Relaxed structures from a DFT study of a Ga vacancy near the interface of Al2SiO5 on GaN(0001)

They can include metastable forms and reference structures, such as a clean host or a free molecule. Learned potentials proposed many of the starting structures, and made any amorphous part.

A periodic cell (Al30Ga74H4N75O76Si15, charge -3), relaxed in r2SCAN:
274
Lattice="11.4785 0 0 -0.4415 11.47 0 0.5053 -0.5656 23.5528" pbc="T T T"
N 5.062 6.249 0.003
N 4.146 9.435 0.021
N 3.562 0.963 0.062
N 0.472 1.665 0.072
N 2.704 3.994 0.08
N 8.113 5.554 0.093
N 10.269 7.846 0.053
N 7.239 8.628 0.102
N 0.991 10.149 0.053
N 9.383 10.876 0.101
Ga 8.437 0.704 0.513
Ga 5.378 1.498 0.471
Ga 7.556 3.761 0.55
Ga 4.523 4.59 0.566
Ga 1.459 5.384 0.568
Ga 9.907 6.009 0.587
Ga 0.632 8.317 0.608
Ga 5.81 9.794 0.63
Ga 2.831 10.546 0.626
Ga 2.248 2.239 0.691
Ga 10.705 3.013 0.662
Ga 6.671 6.834 0.656
Ga 8.95 9.068 0.731
Ga -0.322 11.378 0.725
N 8.476 0.694 2.505
N 5.405 1.458 2.483
N 7.603 3.751 2.531
N 2.295 2.221 2.628
N 10.701 2.988 2.614
N 4.523 4.501 2.563
N 1.433 5.318 2.557
N 9.844 6.044 2.574
N 6.755 6.82 2.625
N 0.568 8.342 2.573
N 5.872 9.899 2.595
N 2.753 10.65 2.6
N 8.963 9.107 2.661
N -0.34 11.39 2.653
N 3.639 7.584 2.832
Ga 4.943 6.32 3.133
Ga 6.716 0.201 3.182
Ga 3.648 0.946 3.192
Ga 0.541 1.71 3.249
Ga 8.917 2.479 3.165
Ga 5.832 3.242 3.157
Ga 2.759 4.036 3.171
Ga 11.17 4.786 3.197
Ga 8.064 5.539 3.178
Ga 1.915 7.085 3.21
Ga 10.298 7.822 3.216
Ga 7.167 8.601 3.221
Ga 4.082 9.339 3.163
Ga 1.015 10.111 3.23
Ga 9.358 10.903 3.227
N 8.934 2.474 5.141
N 5.846 3.234 5.137
N 6.734 0.204 5.159
N 3.636 0.957 5.173
N 0.547 1.705 5.211
N 2.749 4.008 5.16
N 11.155 4.766 5.165
N 8.071 5.53 5.158
N 4.986 6.276 5.168
N 1.84 7.067 5.215
N 10.274 7.842 5.187
N 7.17 8.606 5.191
N 4.087 9.406 5.194
N 0.991 10.132 5.2
N 9.373 10.903 5.188
Ga 3.654 7.581 5.699
Ga 11.584 -0.081 5.828
Ga 8.493 0.704 5.794
Ga 5.399 1.467 5.78
Ga 2.32 2.233 5.803
Ga 10.696 2.991 5.778
Ga 7.607 3.748 5.759
Ga 4.523 4.523 5.763
Ga 1.44 5.288 5.794
Ga 9.835 6.047 5.769
Ga 6.721 6.804 5.766
Ga 0.562 8.351 5.831
Ga 8.935 9.108 5.795
Ga 5.837 9.883 5.795
Ga 2.763 10.638 5.819
N 5.387 1.472 7.743
N 10.702 2.988 7.746
N 7.61 3.743 7.73
N 4.508 4.516 7.736
N 9.843 6.05 7.729
N 6.72 6.81 7.737
N 3.653 7.575 7.718
N 11.571 -0.083 7.81
N 8.507 0.7 7.757
N 2.309 2.216 7.792
N 1.442 5.281 7.758
N 0.571 8.376 7.802
N 8.941 9.107 7.764
N 5.842 9.884 7.767
N 2.746 10.632 7.805
Ga 6.725 0.208 8.348
Ga 8.061 5.546 8.304
Ga 3.643 0.933 8.411
Ga 0.528 1.708 8.393
Ga 8.943 2.484 8.374
Ga 5.827 3.261 8.357
Ga 2.76 4.016 8.389
Ga 11.161 4.771 8.355
Ga 4.945 6.299 8.375
Ga 1.907 7.074 8.368
Ga 10.282 7.837 8.367
Ga 7.164 8.592 8.364
Ga 4.074 9.331 8.403
Ga 9.355 10.879 8.431
Ga 0.994 10.151 8.479
N 8.08 5.559 10.239
N 6.72 0.241 10.278
N 8.954 2.499 10.345
N 5.82 3.277 10.31
N 11.173 4.764 10.316
N 1.903 7.067 10.318
N 10.31 7.825 10.312
N 7.15 8.58 10.313
N 3.64 0.924 10.393
N 0.504 1.7 10.371
N 2.746 4.014 10.366
N 4.942 6.272 10.355
N 4.076 9.309 10.374
N 9.312 10.867 10.422
N 0.979 10.182 10.511
Ga 7.603 3.806 10.844
Ga 9.836 6.051 10.85
Ga 5.406 1.479 10.929
Ga 2.29 2.217 10.887
Ga 6.719 6.789 10.887
Ga 0.589 8.329 10.947
Ga 5.847 9.895 10.894
Ga 8.445 0.723 10.982
Ga 10.704 3.016 10.981
Ga 4.506 4.522 11.038
Ga 1.442 5.315 10.951
Ga 8.912 9.027 11.02
Ga 11.484 -0.055 11.07
Ga 3.645 7.536 11.107
Ga 2.823 10.595 11.119
H 9.021 8.667 12.499
O 6.019 10.364 12.606
O 7.572 3.852 12.693
O 9.799 5.691 12.699
O 6.846 6.426 12.681
O 5.452 1.828 12.787
O 2.228 2.114 12.752
O 0.951 8.171 12.764
O 11.069 0.394 12.927
O 8.349 1.111 12.853
O 11.102 3.17 12.894
O 4.168 4.176 12.906
O 1.195 5.462 12.855
O 3.565 7.096 12.889
O 3.315 10.403 12.884
Al 7.102 2.286 13.402
Al 0.615 1.787 13.522
Al 11.149 4.849 13.481
Al 8.196 5.45 13.499
Al 3.867 2.244 13.601
Al 2.155 6.667 13.796
Al 9.491 0.227 13.949
O 8.137 10.123 14.019
Si 6.449 10.097 14.1
Si 0.548 8.823 14.191
Al 6.361 7.052 14.297
Si 4.273 4.769 14.444
O 1.325 10.217 14.416
Si 2.876 10.784 14.375
O 10.489 8.902 14.47
O 3.46 0.883 14.612
O 8.137 7.062 14.619
O 5.943 8.661 14.614
O 5.558 5.606 14.837
O 8.749 4.497 14.867
Al 8.835 8.663 14.869
O 7.056 2.425 15.063
O 4.072 3.256 15.122
O 2.948 5.525 15.085
O 1.153 7.549 15.093
O 6.453 -0.276 15.164
O 0.787 1.69 15.19
O 11.206 5.253 15.247
O 9.695 0.796 15.536
O 3.541 10.26 15.833
Si 9.776 4.756 16.011
O 8.64 9.318 16.415
Al 0.105 6.742 16.468
Al 1.026 0.759 16.566
Si 6.615 2.417 16.562
Al 5.629 -0.36 16.685
O 5.237 1.516 16.801
Al 3.563 2.407 16.751
O 10.141 3.351 16.774
O 1.804 3.505 16.904
O 9.714 6.104 16.945
O 0.76 10.519 16.857
Al 2.806 5.063 16.988
Al 9.45 1.439 17.104
O 6.584 3.869 17.204
O 2.656 0.949 17.28
O 1.465 6.174 17.444
O 11.14 8.138 17.413
Al 2.655 10.612 17.39
O 7.671 1.516 17.474
Al 0.266 3.206 17.638
O 3.874 6.558 17.639
O 6.744 6.757 17.636
O 3.996 3.859 17.756
Si 8.137 9.714 17.846
O 6.526 10.146 17.765
O 11.334 1.366 17.87
Si 0.391 9.397 17.992
Al 8.428 6.697 18.243
O 2.024 9.03 18.21
O 4.199 10.806 18.216
O 9.339 -0.27 18.288
Si 5.348 6.855 18.443
Al 2.45 7.301 18.512
Al 5.559 4.057 18.603
O 8.438 8.425 18.782
O 9.189 2.476 19.14
O 11.326 4.059 19.072
O 4.963 8.28 19.082
O 8.841 5.238 19.229
Al 5.407 9.999 19.226
O 11.237 10.202 19.2
Al 10.739 0.155 19.277
Al 7.545 1.692 19.372
O 5.404 5.576 19.46
O 6.193 2.767 19.605
Si 9.776 3.995 19.583
O 7.033 0.082 19.995
O 2.029 6.925 20.098
O 10.678 0.877 20.931
O 5.344 9.937 21.06
O 10.12 3.643 21.191
O 1.725 -0.415 21.299
O 7.748 2.04 21.26
O 1.437 2.541 21.296
O 2.291 4.726 21.268
O 11.413 5.892 21.302
O 9.335 7.404 21.292
O 8.031 9.873 21.34
O 4.619 2.657 21.391
O 6.719 4.491 21.402
O 6.348 7.515 21.382
O 0.246 8.589 21.449
O 2.933 9.005 21.386
Si 6.261 2.958 21.491
Si 2.516 6.351 21.534
O 4.11 6.657 21.472
Si 6.713 10.773 21.489
Al 0.442 4.234 21.565
Al 9.458 2.066 21.666
Al 5.713 5.893 21.709
Al 0.859 0.974 21.771
Al 3.054 3.232 21.787
Si 10.826 7.271 21.83
Al 7.894 8.175 21.766
Al 4.591 8.412 21.801
Si 1.518 9.547 21.835
H 4.01 0.361 22.596
H 8.544 5.02 22.627
H 9.89 10.221 22.635
N 7.19 -0.303 23.236
N 2.086 6.488 23.199
N 6.332 2.682 23.382
N 9.467 1.92 23.51
N 11.699 4.146 23.504

A periodic cell (Al30Ga74H4N75O76Si15, charge +3), relaxed in r2SCAN:
274
Lattice="11.4785 0 0 -0.4415 11.47 0 0.5053 -0.5656 23.5528" pbc="T T T"
N 3.591 0.96 0.047
N 4.979 6.315 0.006
Ga 3.611 7.557 0.037
N 7.23 8.63 0.015
N 0.998 10.16 0.033
N 0.475 1.692 0.067
N 2.718 4.016 0.13
N 8.054 5.581 0.088
N 10.282 7.864 0.052
N 9.385 10.897 0.069
Ga 8.461 0.751 0.485
Ga 5.386 1.537 0.516
Ga 5.856 9.862 0.513
Ga 10.677 3.029 0.62
Ga 7.57 3.764 0.561
Ga 4.51 4.61 0.62
Ga 1.39 5.314 0.596
Ga 9.862 6.016 0.586
Ga 0.573 8.367 0.63
Ga 2.812 10.588 0.558
Ga 2.243 2.224 0.683
Ga 6.689 6.866 0.673
Ga 8.925 9.104 0.695
Ga -0.331 11.404 0.706
N 8.491 0.705 2.474
N 5.393 1.506 2.511
N 7.604 3.752 2.532
N 5.878 9.921 2.502
N 2.756 10.64 2.545
N 2.314 2.238 2.618
N 10.697 2.978 2.577
N 1.432 5.293 2.566
N 9.845 6.043 2.555
N 6.782 6.837 2.576
N 0.588 8.352 2.573
N 8.951 9.125 2.618
N -0.325 11.387 2.629
N 4.577 4.764 2.857
Ga 6.76 0.247 3.176
Ga 3.648 0.984 3.22
Ga 8.923 2.475 3.181
Ga 11.093 4.74 3.219
Ga 8.03 5.546 3.163
Ga 10.222 7.823 3.219
Ga 7.151 8.575 3.189
Ga 9.361 10.908 3.224
Ga 0.528 1.706 3.255
Ga 5.895 3.249 3.251
Ga 2.69 4.009 3.273
Ga 1.575 6.971 3.347
Ga 4.193 9.679 3.268
Ga 1.004 10.136 3.256
N 4.666 6.006 3.456
N 4.855 6.069 4.825
N 6.729 0.144 5.127
N 8.935 2.437 5.131
N 8.052 5.481 5.124
N 7.148 8.56 5.14
N 4.083 9.312 5.114
N 3.635 0.894 5.165
N 0.536 1.669 5.193
N 5.864 3.155 5.171
N 2.72 3.939 5.186
N 11.146 4.737 5.156
N 1.859 7.029 5.187
N 10.272 7.807 5.161
N 0.988 10.098 5.187
N 9.365 10.866 5.165
Ga 6.774 6.769 5.719
Ga 3.644 7.529 5.728
Ga 8.494 0.667 5.812
Ga 5.403 1.389 5.818
Ga 10.688 2.948 5.81
Ga 7.623 3.698 5.802
Ga 4.506 4.36 5.798
Ga 9.822 6.015 5.788
Ga 8.931 9.081 5.802
Ga 5.865 9.84 5.815
Ga 11.561 -0.109 5.851
Ga 2.294 2.149 5.853
Ga 1.415 5.214 5.854
Ga 0.53 8.346 5.867
Ga 2.733 10.598 5.856
N 6.675 6.752 7.647
N 8.497 0.657 7.748
N 5.378 1.423 7.743
N 10.696 2.949 7.745
N 7.604 3.699 7.733
N 4.5 4.475 7.711
N 9.825 6.013 7.716
N 3.658 7.513 7.659
N 8.926 9.06 7.741
N 5.822 9.838 7.737
N 11.563 -0.127 7.8
N 2.303 2.165 7.797
N 1.429 5.242 7.762
N 0.567 8.329 7.788
N 2.748 10.575 7.788
Ga 8.044 5.502 8.312
Ga 6.72 0.167 8.369
Ga 3.642 0.885 8.444
Ga 0.514 1.666 8.425
Ga 8.939 2.441 8.404
Ga 5.827 3.21 8.386
Ga 2.747 3.967 8.421
Ga 11.137 4.73 8.389
Ga 4.94 6.24 8.4
Ga 1.893 7.027 8.393
Ga 10.267 7.793 8.387
Ga 7.149 8.539 8.352
Ga 4.071 9.284 8.424
Ga 9.344 10.835 8.448
Ga 0.984 10.113 8.503
N 8.063 5.526 10.227
N 6.707 0.195 10.276
N 5.809 3.237 10.317
N 11.158 4.731 10.32
N 4.933 6.23 10.34
N 1.899 7.028 10.313
N 10.302 7.788 10.311
N 7.136 8.529 10.275
N 3.636 0.883 10.394
N 0.495 1.666 10.372
N 8.943 2.462 10.35
N 2.737 3.978 10.37
N 4.063 9.261 10.366
N 9.305 10.825 10.415
N 0.976 10.145 10.495
Ga 2.282 2.175 10.905
Ga 7.594 3.772 10.869
Ga 9.82 6.016 10.874
Ga 6.71 6.75 10.9
Ga 5.841 9.845 10.892
Ga 8.434 0.681 10.986
Ga 5.402 1.435 10.958
Ga 10.691 2.981 11.007
Ga 1.425 5.275 10.976
Ga 0.58 8.294 10.955
Ga 8.895 8.987 11.016
Ga 11.48 -0.091 11.075
Ga 4.497 4.482 11.061
Ga 3.638 7.491 11.119
Ga 2.814 10.559 11.133
H 8.963 8.613 12.493
O 6.049 10.291 12.594
O 7.569 3.814 12.712
O 9.777 5.655 12.709
O 6.823 6.388 12.68
O 8.347 1.06 12.842
O 5.458 1.796 12.807
O 2.234 2.068 12.757
O 0.977 8.173 12.755
O 11.089 0.355 12.916
O 11.097 3.144 12.894
O 4.16 4.143 12.918
O 1.17 5.445 12.864
O 3.574 7.037 12.888
O 3.324 10.425 12.89
Al 7.116 2.241 13.422
Al 0.614 1.767 13.531
Al 11.126 4.82 13.51
Al 8.18 5.414 13.529
Al 3.866 2.225 13.608
Al 2.148 6.645 13.791
Al 9.509 0.167 13.9
O 8.151 10.076 14.046
Si 6.461 10.061 14.098
Si 0.56 8.818 14.184
Al 6.338 7.04 14.287
Si 4.278 4.756 14.45
O 1.336 10.204 14.445
Si 2.876 10.789 14.384
O 10.498 8.851 14.476
O 8.114 7.018 14.62
O 3.47 0.887 14.661
O 5.936 8.647 14.651
O 8.77 4.47 14.901
O 5.555 5.592 14.856
Al 8.84 8.607 14.865
O 6.476 -0.267 15.127
O 7.144 2.411 15.09
O 4.099 3.24 15.137
O 2.934 5.487 15.096
O 1.176 7.546 15.082
O 0.791 1.757 15.2
O 11.189 5.267 15.279
O 9.733 0.766 15.469
O 3.562 10.28 15.848
Si 9.765 4.784 16.059
Al 0.091 6.79 16.419
O 8.639 9.164 16.459
Al 5.619 -0.374 16.617
Al 1.092 0.918 16.614
Si 6.713 2.468 16.581
Al 3.714 2.384 16.737
O 5.359 1.531 16.85
Al 2.715 5.014 16.934
O 0.763 10.657 16.897
Al 9.51 1.353 17.018
O 10.088 3.436 16.957
O 1.69 3.536 17.033
O 9.695 6.16 16.965
O 6.616 3.918 17.234
O 2.727 1.026 17.321
O 1.456 6.202 17.403
O 11.18 8.192 17.397
Al 2.664 10.679 17.389
O 7.812 1.655 17.553
O 3.993 3.91 17.717
O 3.911 6.699 17.661
O 6.547 10.15 17.744
Al 11.672 3.289 17.814
O 6.707 6.843 17.753
Si 8.157 9.711 17.843
O 11.293 1.432 17.932
Si 0.397 9.476 17.965
O 9.382 -0.27 18.223
Al 8.437 6.796 18.217
O 2.033 9.107 18.183
O 4.228 10.84 18.203
Al 2.407 7.371 18.369
Si 5.306 6.96 18.506
Al 5.536 4.117 18.572
O 8.429 8.485 18.886
Al 5.475 10.15 19.2
O 11.251 10.212 19.231
Al 10.751 0.16 19.266
O 11.311 4.121 19.327
O 8.803 5.372 19.288
O 4.962 8.354 19.342
Al 7.511 1.772 19.377
O 5.346 5.629 19.544
O 9.113 2.601 19.553
O 6.168 2.862 19.657
Si 9.703 4.151 19.729
O 7.121 0.113 19.947
O 2.129 6.998 19.988
O 10.664 0.934 20.918
O 5.351 10.097 21.077
O 1.749 -0.335 21.308
O 1.418 2.582 21.322
O 2.34 4.729 21.275
O 9.403 7.301 21.296
O 6.345 7.515 21.325
Al 4.614 8.479 21.305
O 2.933 9.076 21.348
O 7.596 1.969 21.407
O 10.05 3.891 21.364
Al 5.679 5.89 21.401
Si 2.301 6.355 21.431
O 0.245 8.673 21.447
O 8.036 9.892 21.363
Al 9.392 2.181 21.531
O 4.596 2.587 21.463
Si 6.208 2.95 21.513
Al 0.437 4.226 21.467
O 6.673 4.491 21.522
O 0.372 6.081 21.454
Si 6.762 10.859 21.478
O 4.018 6.708 21.564
Al 7.937 8.161 21.651
Al 0.813 1.012 21.757
Al 3.046 3.219 21.807
Si 10.886 7.348 21.848
Si 1.526 9.628 21.796
H 4.06 0.408 22.578
H 8.518 5.021 22.622
H 9.893 10.263 22.601
N 7.17 -0.306 23.268
N 2.258 6.532 23.347
N 9.452 1.96 23.435
N 6.288 2.753 23.509
N 11.686 4.192 23.476
N 4.623 8.787 23.497

A periodic cell (Al30Ga74H4N75O76Si15, charge +4, net moment 1 μB), relaxed in HSE06:
274
Lattice="11.4785 0 0 -0.4415 11.47 0 0.5053 -0.5656 23.5528" pbc="T T T"
N 2.717 4.007 0.046
N 8.029 5.573 0.05
N 7.267 8.616 0.006
N 1.05 10.15 0.02
N 3.617 0.945 0.07
N 0.494 1.7 0.054
Ga 3.654 7.56 0.059
N 10.328 7.852 0.052
N 9.427 10.893 0.069
Ga 4.507 4.672 0.251
Ga 8.504 0.745 0.493
Ga 5.399 1.519 0.542
Ga 7.544 3.744 0.512
Ga 5.908 9.864 0.511
Ga 10.681 3.025 0.601
Ga 1.42 5.315 0.569
Ga 9.865 6.008 0.576
Ga 6.704 6.884 0.649
Ga 0.624 8.354 0.63
Ga 2.854 10.585 0.557
Ga 2.274 2.226 0.663
N 4.889 6.407 0.723
Ga 8.968 9.101 0.683
Ga -0.284 11.402 0.689
N 8.518 0.7 2.477
N 5.419 1.527 2.536
N 7.607 3.752 2.513
N 1.44 5.284 2.543
N 9.88 6.04 2.544
N 7.094 6.924 2.542
N 5.902 9.92 2.504
N 2.803 10.626 2.542
N 2.327 2.226 2.599
N 10.707 2.972 2.561
N 0.658 8.323 2.576
N 9.012 9.131 2.609
N -0.282 11.375 2.614
N 4.542 4.794 3.145
Ga 6.783 0.261 3.186
Ga 3.667 0.986 3.223
Ga 0.543 1.695 3.241
Ga 8.939 2.47 3.176
Ga 11.129 4.731 3.206
Ga 8.134 5.477 3.208
Ga 10.284 7.819 3.22
Ga 7.229 8.682 3.24
Ga 9.41 10.917 3.223
Ga 5.926 3.268 3.3
Ga 2.648 3.987 3.256
Ga 4.228 9.694 3.311
Ga 1.044 10.119 3.255
Ga 1.676 6.941 3.362
N 4.326 5.868 3.763
N 4.886 6.152 4.988
N 6.745 0.138 5.131
N 8.948 2.437 5.125
N 11.172 4.734 5.145
N 8.086 5.47 5.141
N 4.101 9.317 5.142
N 3.651 0.894 5.164
N 0.551 1.667 5.178
N 5.882 3.16 5.214
N 2.744 3.931 5.186
N 1.875 7.032 5.213
N 10.292 7.805 5.158
N 7.169 8.568 5.159
N 1.01 10.096 5.184
N 9.386 10.864 5.16
Ga 6.796 6.76 5.731
Ga 11.584 -0.11 5.846
Ga 8.513 0.665 5.813
Ga 5.419 1.382 5.83
Ga 10.706 2.946 5.802
Ga 7.648 3.691 5.829
Ga 9.856 6.014 5.796
Ga 3.645 7.546 5.801
Ga 8.959 9.081 5.814
Ga 5.879 9.841 5.847
Ga 2.304 2.147 5.851
Ga 4.516 4.338 5.876
Ga 1.436 5.213 5.86
Ga 0.549 8.342 5.87
Ga 2.747 10.602 5.869
N 8.505 0.658 7.745
N 10.707 2.948 7.736
N 7.619 3.701 7.749
N 9.837 6.015 7.718
N 6.689 6.756 7.657
N 3.659 7.531 7.715
N 8.937 9.059 7.746
N 11.576 -0.126 7.793
N 5.393 1.42 7.751
N 2.311 2.166 7.792
N 4.506 4.473 7.762
N 1.44 5.246 7.767
N 0.574 8.333 7.791
N 5.83 9.837 7.761
N 2.757 10.58 7.799
Ga 8.056 5.506 8.32
Ga 6.735 0.165 8.383
Ga 3.651 0.892 8.442
Ga 0.524 1.665 8.419
Ga 8.954 2.439 8.406
Ga 5.846 3.202 8.401
Ga 2.742 3.964 8.432
Ga 11.145 4.727 8.384
Ga 4.951 6.253 8.416
Ga 1.893 7.034 8.411
Ga 10.28 7.795 8.392
Ga 7.161 8.54 8.369
Ga 9.356 10.838 8.44
Ga 4.075 9.298 8.462
Ga 0.992 10.114 8.505
N 8.066 5.527 10.231
N 6.719 0.192 10.29
N 8.953 2.462 10.349
N 5.82 3.236 10.322
N 11.158 4.727 10.312
N 4.938 6.24 10.349
N 1.894 7.034 10.328
N 10.31 7.786 10.315
N 7.141 8.533 10.295
N 3.647 0.898 10.383
N 0.504 1.665 10.366
N 2.731 3.978 10.37
N 4.063 9.276 10.406
N 9.309 10.829 10.397
N 0.98 10.148 10.495
Ga 2.287 2.174 10.899
Ga 7.604 3.77 10.872
Ga 9.824 6.013 10.867
Ga 6.716 6.751 10.906
Ga 5.85 9.851 10.92
Ga 8.449 0.685 10.984
Ga 5.414 1.436 10.957
Ga 10.701 2.979 10.997
Ga 4.5 4.484 11.032
Ga 1.42 5.277 10.967
Ga 0.581 8.302 10.971
Ga 8.909 8.995 11.01
Ga 11.478 -0.092 11.059
Ga 3.634 7.49 11.126
Ga 2.81 10.588 11.132
H 9.017 8.663 12.499
O 5.996 10.291 12.633
O 7.571 3.806 12.713
O 9.767 5.635 12.697
O 6.816 6.378 12.683
O 8.347 1.049 12.84
O 5.472 1.799 12.808
O 2.249 2.031 12.755
O 1.129 5.465 12.839
O 0.96 8.202 12.784
O 11.067 0.344 12.89
O 11.114 3.132 12.885
O 4.148 4.153 12.873
O 3.536 7.037 12.894
O 3.27 10.641 12.907
Al 7.132 2.239 13.427
Al 0.608 1.735 13.504
Al 11.113 4.808 13.493
Al 8.175 5.419 13.512
Al 3.882 2.246 13.558
Al 2.092 6.664 13.766
Al 9.502 0.156 13.904
O 8.136 10.065 14.049
Si 6.453 10.043 14.118
Si 0.543 8.839 14.218
Al 6.34 7.037 14.286
Si 4.241 4.783 14.396
Si 2.837 10.874 14.418
O 10.487 8.891 14.53
O 1.336 10.216 14.483
O 8.117 7.027 14.601
O 5.926 8.631 14.662
O 3.499 0.986 14.774
O 5.485 5.636 14.843
O 8.704 4.487 14.905
Al 8.824 8.612 14.885
O 2.839 5.409 15.027
O 7.184 2.335 15.106
O 4.144 3.258 15.065
O 1.142 7.541 15.092
O 6.494 -0.32 15.193
O 0.79 1.593 15.151
O 11.147 5.25 15.26
O 9.683 0.735 15.486
O 3.533 10.313 15.84
Si 9.725 4.771 16.041
Al 11.54 6.766 16.417
Al 3.735 2.186 16.49
O 8.535 9.115 16.489
Al 5.575 -0.397 16.628
Si 6.718 2.41 16.58
Al 1.057 0.962 16.668
O 5.37 1.463 16.84
Al 2.489 4.799 16.769
O 1.441 3.407 16.932
O 9.984 3.433 16.948
O 9.687 6.141 16.963
O 0.714 10.669 16.954
Al 9.448 1.254 17.051
O 6.513 3.859 17.199
O 2.715 0.996 17.323
O 1.444 6.122 17.366
O 11.156 8.16 17.408
Al 2.59 10.647 17.374
O 3.921 6.838 17.471
O 7.785 1.672 17.638
O 3.813 3.788 17.558
O 6.741 6.886 17.634
Al 11.508 3.256 17.839
Si 8.142 9.682 17.891
O 6.548 10.193 17.894
O 11.212 1.409 17.956
Si 0.36 9.45 17.986
O 9.371 -0.316 18.218
Al 8.444 6.807 18.18
O 1.992 9.058 18.158
O 4.171 10.755 18.18
Si 5.299 6.969 18.282
Al 2.415 7.313 18.292
Al 5.323 4.012 18.422
O 8.424 8.454 18.923
Al 5.329 9.92 19.121
Al 10.709 0.127 19.299
O 11.3 4.222 19.285
O 8.75 5.415 19.324
O 5.286 5.595 19.279
O 4.976 8.217 19.332
O 11.2 10.168 19.256
Al 7.535 2.02 19.451
O 9.185 2.686 19.515
O 6.015 2.928 19.666
Si 9.725 4.239 19.744
O 2.235 6.969 19.947
O 7.618 0.519 20.4
O 10.648 0.958 20.914
O 5.538 10.133 20.904
Al 5.519 6.004 20.966
O 2.41 4.709 21.242
O 1.706 -0.333 21.306
O 1.387 2.59 21.287
O 9.482 7.255 21.304
O 6.409 7.438 21.306
O 3.013 9.209 21.288
O 7.626 2.727 21.377
O 10.102 3.945 21.36
O 0.46 6.08 21.444
Si 2.318 6.335 21.404
O 0.346 8.632 21.439
Al 4.656 8.575 21.422
O 8.127 9.809 21.395
O 4.498 2.232 21.456
Al 9.365 2.239 21.492
Si 5.997 2.942 21.504
Al 0.467 4.225 21.483
Si 6.927 10.85 21.501
O 4.047 6.771 21.588
Al 8.001 8.093 21.636
Al 0.786 1.023 21.746
Al 3.045 3.146 21.736
O 5.637 4.519 21.79
Si 1.576 9.65 21.783
Si 10.959 7.338 21.854
H 4.113 0.445 22.602
H 8.579 5.013 22.585
H 9.912 10.261 22.603
N 7.218 -0.321 23.278
N 2.304 6.531 23.322
N 9.44 1.953 23.402
N 4.683 8.812 23.419
N 6.257 2.71 23.491
N 11.699 4.196 23.476
